{"formula": "PdH", "sg": "Fm-3m", "case": "r2SCAN structure", "xc": "HSE06 + Boltzmann transport with a constant relaxation time", "remark": "the same calculation in r2SCAN missed its lab check on Hall coefficients for a constant mean free path; the lattice has imaginary phonons at 295 K in one or more functionals", "weak-field ordinary Hall coefficient at 295 K [×10⁻¹⁰ m³/C]": -0.604}
{"formula": "an O vacancy in amorphous In-Ga oxide (In:Ga = 1:1)", "case": "180-atom sample no. 8, Fermi level at the conduction band minimum, against ½O2", "xc": "r²SCAN", "remark": "a learned potential made the glass; not checked against measurements", "E_f + Em (lowest formation energy, long-range migration barrier), q = +2 [eV]": 3.37}
{"formula": "elementary step SiH3SiHSiH3* → SiH3SiH* + SiH3* over the Si termination of hexagonal MoSi2(10-11)", "xc": "rev-vdW-DF2", "remark": "this method missed its lab check; a lower path, on which other bonds change too, may exist; the barrier may be far too high, as the path may not begin at the reactant's lowest pose", "activation barrier relative to the adsorbed reactant [eV]": 0.46}
{"formula": "freestanding ZrO2 membrane with (010) faces and 6 cation layers, derived from the polar oIII polymorph (Pca2_1)", "case": "polar along c, each face carrying 1 NH3 per 27 Å² surface cell", "xc": "r2SCAN+rVV10", "remark": "not checked against measurements", "longitudinal surface stress along the 5.08 Å edge of the surface cell (negative if compressive) [N/m]": -2.02, "surface stress σs perpendicular to the 5.08 Å cell vector (negative if compressive) [N/m]": 0.79, "unsigned shear surface stress along the cell's 5.08 Å side [N/m]": 0.49}
{"formula": "the gas-phase dissociation CF2Br⁻ → CF2⁻ + Br", "xc": "ωB97M-V//ωB97X-D3(BJ)", "remark": "not checked against measurements", "ΔE of dissociation at 0 K [eV]": 3.45}
{"formula": "amorphous InGaZnO4", "case": "O atom (bonded to 2 Ga and 2 Zn at 1.88 to 2.26 Å), defect-free, quenched sample 5", "xc": "LAK on r2SCAN geometries", "remark": "such values missed their lab check; a learned potential made the glass", "¹⁷O quadrupole coupling constant (C_Q) [MHz]": -3.28}
{"formula": "a-HfO2 with an OH site density of 6.7 sites/nm²", "case": "reaction MoF6 → MoF5* + F* (with one of the surface's O pulled off it and onto the Mo in the product's settled form), 1.19 nm² of surface per supercell", "xc": "HSE06-D3(BJ)//r2SCAN+rVV10", "remark": "not checked against measurements; one patch of a glass that a learned potential made; other bonds change too", "ΔE_rxn (separated reactants → adsorbed products, surface annealed) [eV]": -3.33}
{"formula": "GaAl7N8", "sg": "Cm", "case": "tungsten at the aluminum position, ordered alloy, Wyckoff position 4b, coordinated by 4 N at an average distance of 1.89 Å", "xc": "r2SCAN with HSE06 band edges", "remark": "spin-orbit coupling matters here, and is left out; less sure for a partly filled d or f shell; the host's gap may be too narrow", "E(2+/+) - E_VBM [eV]": 2.30, "E_CBM - E(2+/+) [eV]": 2.93, "E(+/0) - E_VBM [eV]": 4.00, "E_CBM - E(+/0) [eV]": 1.23}
{"formula": "bare Ir(111)", "case": "surface Ir atom (bonded to 9 Ir, and to I and Ti of the adsorbate; 0.1 Å above the adsorbate-free surface's top heavy atom; one of 2 alike) beside reacted TiI4 (split into I2Ti (on Ir) and 2 × I (on Ir)), coverage 0.98 per nm²", "xc": "r2SCAN ΔSCF on r2SCAN+rVV10 geometries", "remark": "its lab check passed, but had no case like this; other products may be lower", "Ir 4f7/2 core-electron binding energy (CEBE) from EF on a scale anchored to one measured line [eV]": 60.49, "ΔEB(Ir 4f7/2) relative to the substrate line [eV]": -0.32, "Ir 4f7/2 XPS shift due to initial-state effects, measured from the substrate's own peak [eV]": -0.36, "Ir 4f7/2 core-level shift from the substrate line (final-state part only) [eV]": 0.04}
{"formula": "wurtzite GaN with B on 8.33% of the cation sites", "case": "(0001) film at 0% biaxial strain, one quasi-random Ga44B4N48 cell", "xc": "r²SCAN", "remark": "not checked against measurements", "low-frequency dielectric constant for E ⊥ c, clamped cell": 9.81, "εzz (static, z ∥ c) at constant strain": 11.04}
{"formula": "layered Al-doped Pca2₁ HfO2, Al on 12.5% of cation sites filling adjacent cation planes ⊥ b in turn, with compensating vacancies on 3.12% of O sites", "case": "at zero stress, Hf28Al4O62 supercell without domain walls, tensor axes: 1 long axis, 3 along P (P = 0 in fluorite)", "xc": "HSE", "remark": "not checked against measurements", "stiffness coefficient C44 [GPa]": 93, "stiffness coefficient C55 [GPa]": 63, "stiffness coefficient C66 [GPa]": 103}
{"formula": "N vacancy near the interface of Si3N4 on the polar faces of GaN", "case": "interface 1 between GaN (Ga face, (0001)) and amorphous Si3N4, 5.5 Å into the Si3N4, 3 Si nearest neighbours, EF at VBM (GaN), with respect to N2 molecules", "xc": "HSE", "remark": "one site in one model; the defect moves or rebonds away from this site; not checked against measurements", "formation energy, charge state 0 [eV]": 2.79}